DFT results

Task: estimate the DFT-LDA result for trigonal Re2Se3Te (P3m1) (remark: doubtful: it includes the strain energy of another functional's geometry).
Answer: formation enthalpy -0.03 eV atom⁻¹

Task: estimate the DFT (PBE) result for orthorhombic PdNiGe2 (Pmc21) (remark: doubtful: it includes the strain energy of another functional's geometry).
Answer: formation enthalpy -0.34 eV atom⁻¹